{"compound": "HfZrIn", "space_group": "No. 194", "method": "revTPSS", "density of states within about 0.4 eV of the Fermi level [states/eV per atom]": 0.999}
{"compound": "Hf4ZrTiSn2", "space_group": "I4/mmm", "method": "DFT (PBEsol)", "density of states within about 0.4 eV of the Fermi level [states/eV per atom]": 1.147, "shear modulus (Hill average) [GPa]": 46.37, "Young's modulus (Hill average) [GPa]": 123.0, "elastic constant C11 [GPa]": 205.6, "elastic constant C12 [GPa]": 40.87, "elastic constant C13 [GPa]": 104.9}
{"compound": "ZrNbGe", "space_group": "No. 139", "method": "DFT (r2SCAN)", "density of states within about 0.4 eV of the Fermi level [states/eV per atom]": 0.509, "highest zone-centre vibration of the computed cell [cm⁻¹]": 288.7}
{"compound": "ordered Si1.5Sn0.5C", "space_group": "No. 8", "method": "DFT (PBEsol)", "density of states within about 0.4 eV of the Fermi level [states/eV per atom]": 0.137}
{"compound": "Al3N2As", "space_group": "No. 8", "method": "r2SCAN+SOC", "density of states within about 0.4 eV of the Fermi level [states/eV per atom]": 0.066}
{"compound": "B6AlP5As2", "space_group": "R3m", "method": "BEEF-vdW", "density of states within about 0.4 eV of the Fermi level [states/eV per atom]": 0.127}
{"compound": "rock-salt InP", "space_group": "No. 225", "method": "TM", "remark": "doubtful", "density of states within about 0.4 eV of the Fermi level [states/eV per atom]": 0.496}
{"compound": "HfTa2Nb3N6", "space_group": "P-6m2", "method": "DFT (PBEsol)", "density of states within about 0.4 eV of the Fermi level [states/eV per atom]": 0.229, "shear modulus (Hill average) [GPa]": 201.9, "Young's modulus (Hill average) [GPa]": 504.8, "elastic constant C11 [GPa]": 613.8, "elastic constant C12 [GPa]": 222.6, "elastic constant C13 [GPa]": 176.1}
{"compound": "ordered In2Si0.5Ge0.5STe2", "space_group": "No. 38", "method": "DFT (r2SCAN)", "density of states within about 0.4 eV of the Fermi level [states/eV per atom]": 0.386}
{"compound": "Yb3LuCo8", "space_group": "No. 115", "method": "DFT (PBEsol)", "remark": "doubtful", "density of states within about 0.4 eV of the Fermi level [states/eV per atom]": 2.309, "spin polarisation near the Fermi level [%]": -58.00, "energy of mixing from YbCo2 and LuCo2 in the Fd-3m structure [meV/atom]": 1.489}
{"compound": "Ti4TaWAl6", "space_group": "No. 12", "method": "DFT (PBEsol)", "density of states within about 0.4 eV of the Fermi level [states/eV per atom]": 0.680, "shear modulus (Hill average) [GPa]": 64.11, "Young's modulus (Hill average) [GPa]": 166.7, "highest zone-centre vibration of the computed cell [cm⁻¹]": 342.3, "energy of mixing from Ti2TaAl3 and Ti2WAl3 in the Cmmm structure [meV/atom]": 8.002, "Poisson's ratio (Hill average)": 0.300}
{"compound": "Pd3AlGa2O6", "space_group": "No. 12", "method": "MS-B86bl", "density of states within about 0.4 eV of the Fermi level [states/eV per atom]": 0.139}
{"compound": "SrNbO3", "space_group": "No. 167", "method": "WC", "density of states within about 0.4 eV of the Fermi level [states/eV per atom]": 0.259}
{"compound": "Rh4NiPtAl6", "space_group": "I4/mmm", "method": "optB86b-vdW", "density of states within about 0.4 eV of the Fermi level [states/eV per atom]": 0.430}
{"compound": "ordered Zr0.5Ti0.5B2", "space_group": "No. 191", "system": "(1,1) superlattice", "method": "DFT (PBEsol)", "density of states within about 0.4 eV of the Fermi level [states/eV per atom]": 0.128, "Drude plasma energy (mean over directions) [eV]": 3.940, "Drude plasma energy (in the basal plane) [eV]": 4.129, "Drude plasma energy (along c) [eV]": 3.533, "resistivity times mean free path, ρλ (mean over directions) [10⁻¹⁶ Ω m²]": 23.40, "resistivity times mean free path, ρλ (in the basal plane) [10⁻¹⁶ Ω m²]": 20.67}
{"compound": "CrNbHfN3", "space_group": "Imm2", "method": "BEEF-vdW", "density of states within about 0.4 eV of the Fermi level [states/eV per atom]": 0.487, "spin polarisation near the Fermi level [%]": 16.72, "largest spin moment on one atom [μB]": 2.506}
{"compound": "BaRhSiGe2", "space_group": "Fmm2", "method": "DFT (PBEsol)", "density of states within about 0.4 eV of the Fermi level [states/eV per atom]": 0.420, "highest zone-centre vibration of the computed cell [cm⁻¹]": 289.4, "energy of mixing from BaRhGe3 and BaRhSi3 in the I4mm structure [meV/atom]": 15.57}
{"compound": "ordered Co2NiAl0.5In2.5", "space_group": "No. 139", "method": "DFT (PBEsol)", "density of states within about 0.4 eV of the Fermi level [states/eV per atom]": 0.677, "shear modulus (Hill average) [GPa]": 59.70, "Young's modulus (Hill average) [GPa]": 158.6, "highest zone-centre vibration of the computed cell [cm⁻¹]": 285.0, "Poisson's ratio (Hill average)": 0.328, "longitudinal speed of sound in a polycrystal [km/s]": 5.000}
{"compound": "IrRhPt10", "space_group": "No. 12", "system": "ε_biax = +4.5% in the (001) plane", "method": "HSE12", "density of states within about 0.4 eV of the Fermi level [states/eV per atom]": 0.922, "mean in-plane stress, positive in tension [GPa]": 4.040}
{"compound": "Ta2TiMo9", "space_group": "No. 71", "method": "hybrid DFT (HSE06)", "density of states within about 0.4 eV of the Fermi level [states/eV per atom]": 0.438, "energy of mixing from TiMo3 and TaMo3 in the Immm structure [meV/atom]": -0.048}
{"compound": "Sr2Ag6AlGa3", "space_group": "P-6m2", "method": "vdW-DF3-opt1", "remark": "doubtful", "density of states within about 0.4 eV of the Fermi level [states/eV per atom]": 0.437}
{"compound": "Y4AsBiSb2", "space_group": "Cmmm", "method": "LAK", "density of states within about 0.4 eV of the Fermi level [states/eV per atom]": 0.138}
{"compound": "Sc6AgAuIn4", "space_group": "No. 139", "method": "SG4", "density of states within about 0.4 eV of the Fermi level [states/eV per atom]": 0.836}
{"compound": "ordered SnHg2Se2.5Te0.5", "space_group": "No. 156", "method": "DFT (PBEsol)", "density of states within about 0.4 eV of the Fermi level [states/eV per atom]": 0.174}